Q: What does r2SCAN meta-GGA give for stannite Cu2MgSnSe4?
A: The formation energy is -0.6 eV per atom.

Q: What does r²SCAN+rVV10 give for β1-Mg3In?
A: The formation energy is -0.1 eV per atom.

Q: What does r2SCAN meta-GGA give for trigonal Li4PdSn in P3m1, trigonal?
A: The formation energy is -0.4 eV per atom.

Q: What does r²SCAN+rVV10 give for triclinic ZnTaO4 in P-1, triclinic?
A: The formation energy is -2.3 eV per atom.